Simulation summary

We ran HISS on MgCd4S4Te [R3m, rhombohedral] (under uniaxial strain of -1.2% in the [0001] direction) and found that its calculated energy gap is 1.3 eV. We ran PBEsol+DMFT on intermetallic Mn4Fe2InGa [Pmmm, orthorhombic] and found that its calculated energy gap is 0.0 eV. When Hf4NbCN4 [R3m, rhombohedral] (lattice fixed to that of Ti4NbCN4) is calculated with DFT-PBEsol, the calculated energy gap is 0.0 eV. We ran PBEsol+DMFT on intermetallic Co2Rh5Pt [I4/mmm, tetragonal] and found that its calculated energy gap is 0.0 eV. We ran DFT-HSE06 on Sc2TaCo2 [Cmmm] and found that its calculated energy gap is 0.0 eV. When Y4AsSb2Se [Imma, orthorhombic] (Imma configuration, 46% heteroatomic pairs) is calculated with DFT-HSE06, the calculated energy gap is 0.0 eV. We ran DFT-HSE06 on TlPbSbBr6 [P312, trigonal] and found that its calculated energy gap is 2.9 eV. When Ga3Al2P2Sb3 [I-4m2, tetragonal] is calculated with DFT-PBEsol, the calculated energy gap is 0.2 eV. When bismuth selenide [C2/m, monoclinic] (at 1 GPa) is calculated with HSE06+D3, the calculated energy gap is 0.8 eV. Measurements on Bi2Se3 (tetradymite type, R-3m) at ambient pressure find a band gap of 0.28 eV. We ran LAK on intermetallic Ni5Ag4 [I4/mmm, tetragonal] and found that its calculated energy gap is 0.0 eV. We ran DFT-HSE06 on PX-phase lead titanate (at 5 GPa) and found that its calculated energy gap is 3.3 eV. We ran DFT-HSE06 on lanthanum silver aluminum germanide (La2Ag3Al4Ge) [P-4m2, tetragonal] and found that its calculated energy gap is 0.0 eV. When gold aluminum gallium oxide (Au4AlGa3O8) [P1, triclinic] is calculated with DFT-PBEsol, the calculated energy gap is 0.2 eV. We ran DFT-r2SCAN on intermetallic LaZr [Pm-3m, cubic] and found that its calculated energy gap is 0.0 eV. When hafnium vanadium niobium nitride (HfVNb2N2) [Amm2, orthorhombic] is calculated with DFT-PBEsol, the calculated energy gap is 0.0 eV. When W5SiN6 [P3m1, trigonal] is calculated with DFT-HSE06, the calculated energy gap is 0.0 eV.